DFT results

| Compound | Symmetry | Functional | Density [g/cm³] | Mean distance to the nearest neighbour [Å] | Lattice constant a [Å] | Lattice constant c [Å] | Mean distance from the Pb site to its 3 nearest neighbours [Å] |
|---|---|---|---|---|---|---|---|
| CaScCu2Pb2 | P-3m1 | r²SCAN | 7.824 | 2.808 | 4.517 | 7.525 | 2.677 |